DFT results

| crystal | case | functional | remark | Bader charge on Ge in the ground state [e] | Ge Bader charge (core-hole state, incl. hole charge) [e] |
|---|---|---|---|---|---|
| clean p(2×2)-reconstructed Si0.5Ge0.5(100) surface with asymmetric dimers | surface Ge atom (bonded to 2 Ge and Si, and to C of the adsorbate; 0.4 Å below the adsorbate-free surface's top heavy atom) beside reacted InMe3 (split into CH3In (on Ge and Si), CH3 (on Ge) and CH3 (on Si)), areal coverage of 0.82 per square nanometer | r2SCAN on r2SCAN+rVV10 geometries | one random arrangement of the alloy; other products may be lower | 0.35 | -0.07 |